At the HSE06 level, K3RbSnGeAs4 in P1, #1 shows an E_form of -0.5 eV atom⁻¹.
At the HSE06 level, PtFe3 in R-3m, #166 shows an E_form of -0.2 eV atom⁻¹.
At the PET-OMAD-S (machine-learned potential) level, SrRhSi3 in I4mm shows an E_form of -0.7 eV atom⁻¹.
According to PBEsol, NbSbO5 in P4/n, #85 has an E_form of -1.9 eV atom⁻¹.
At the TPSS level, SrAu2Ge2 in I4/mmm, #139 shows an E_form of -0.4 eV atom⁻¹.
At the r2SCAN level, AgCuCdSnS4 in I-4, #82 shows an E_form of -0.5 eV atom⁻¹.
According to LDA, Ta2W2S7Se in P3m1, #156 (remark: doubtful: it includes the strain energy of another functional's geometry) has an E_form of -1.0 eV atom⁻¹.
At the PBEsol level, ScTiAuGa in P4mm, #99 shows an E_form of -0.6 eV atom⁻¹.
At the r2SCAN level, La3CoSn in Pm-3m, #221 shows an E_form of -0.5 eV atom⁻¹.
According to SevenNet-l3i5 (machine-learned potential), Sr3Ti2SnO9 in P-3m1 has an E_form of -2.8 eV atom⁻¹.
According to AM05, BaAuIn5 in P4/mmm, #123 has an E_form of -0.3 eV atom⁻¹.
According to r2SCAN, CdAg2TiS4 in I-4, #82 has an E_form of -0.8 eV atom⁻¹.